DFT results

## RhSc<sub>2</sub>Zn<sub>3</sub> in No. 166
r²SCAN results
resistivity–mean free path product along the worst axis: 12.0 ×10⁻¹⁶ Ω m²

## NiPd<sub>3</sub>Sn<sub>4</sub>Sr<sub>2</sub> in No. 115
r²SCAN results
resistivity–mean free path product along the worst axis: 35.8 ×10⁻¹⁶ Ω m²